crystal & symmetry & case & theory & remark & result \\
\hline
FeCoNi$_{3}$ & R3m & - & DFT (r2SCAN) & - & E$_{form}$ 0.0 eV per atom \\
SrBi$_{2}$O$_{4}$ & R-3m & isolated sheet, N = 2 layers & r2SCAN+D3(BJ) & - & ionization potential (IP) 4.7 eV \\
Ir$_{5}$RhAl$_{6}$ & Cmmm & (010) slab, 12.7-Å-thick slab & HISS & - & electronic DOS in a window of about ±0.2 eV centered on the Fermi energy 0.205 states/eV per atom \\
Si$_{2}$GeSn & Ama2 & (100) slab, H-capped slab of thickness 8.0 Å & DFT-PBEsol & - & calculated direct gap E$_{g}$,dir 0.922 eV \\
NaO & Immm & (010) slab, 12.1-Å-thick slab & hybrid DFT (HSE06) & - & calculated energy band gap 2.9 eV \\
La$_{2}$Mn$_{3}$RhP$_{4}$ & P-4m2 & neutral Rh-on-Mn antisite (site 3 of 3), 30-atom simulation cell & DFT (r2SCAN) & - & electronic DOS in a window of about ±0.4 eV centered on the Fermi energy 0.618 states/eV per atom; spin polarization near E$_{F}$ -4.89 %; total spin moment per cell 26.4 μB; highest spin magnetic moment among all atomic sites 3.277 μB \\
Al$_{7}$P$_{3}$As$_{4}$ & R3m & Cd substitutional on Al (site 2 of 7), site fraction 1/21 & PBEsol+D3 & doubtful: it includes the strain energy of another functional's geometry & ΔE$_{sub}$ 1.6 eV \\
211 MAX phase Cr$_{2}$AlC & - & Re substitutional on Al, site fraction 1/8 & PET-OMat-S (machine-learned potential) & - & ΔE$_{sub}$ 1.0 eV \\